Simulation summary

optB86b-vdW run on monoclinic Ge₃Se₄ (space group C2/m) finished: ΔHf = -0.2 eV per atom
r2SCAN+rVV10 run on B8 barium oxide finished: calculated bandgap = 2.9 eV [experimental value: BaO (NaCl structure, Fm-3m): band gap 3.98 eV (2 K, direct, at X)]